Compound	Space group	Case	Method	Result
LuMnFeO4	#160	-	r2SCAN+U	cell volume per atom 12.6 Å³/atom
NaAl4As3Te2	#119	-	HSEsol	cell volume per atom 26.5 Å³/atom
TlAgI4	C2	-	DFT-PBE	ρ_calc 3.42 g/cm³; formation energy ΔE_cp relative to the most competing phases 41 meV/atom; cohesive energy 1.91 eV per atom
Na2TiTeO6	R3	-	DFT-r2SCAN	ρ_calc 4.26 g/cm³; formation energy ΔE_cp relative to the most competing phases -41 meV/atom; cohesive energy 4.74 eV per atom
Ba(ClO4)Cl	Pmn21	-	DFT-r2SCAN	magnetization M 0.00 μ_B/atom
KMnFe4O8	#12	-	r2SCAN+U	maximum local magnetic moment 3.62 μB
FeNb2O6	P1	element: Li	derived from the filling of voids (a learned potential's choice of filling)	Li insertion capacity 78 mAh/g
MgAl2O(BO3)2	#148	-	DFT-HSE06	theoretical bandgap 6.80 eV
BaP2N4	#46	-	DFT-PBE	formation energy -0.82 eV per atom
Pb(OH)2	#33	-	DFT-HSE06	theoretical bandgap 4.74 eV
LiCo2CrO4	#12	-	r2SCAN+U	formation energy -1.78 eV per atom
Ti5Sn2S12	#10	-	DFT-HSE06	theoretical bandgap 0.83 eV
Li4TeO5	P-1	-	DFT-HSE06	magnetization M 0.00 μ_B/atom
Sr2FeRhO6	I4/mmm	-	r2SCAN+U	formation energy -2.10 eV per atom
V3B	#63	-	DFT-PBE	ρ_calc 6.01 g/cm³; formation energy ΔE_cp relative to the most competing phases 40 meV/atom; cohesive energy 6.02 eV per atom; DOS(E_F) 0.94 per eV per atom
CaCuPt2O6	Cmmm	-	DFT-r2SCAN	cell volume per atom 11.6 Å³/atom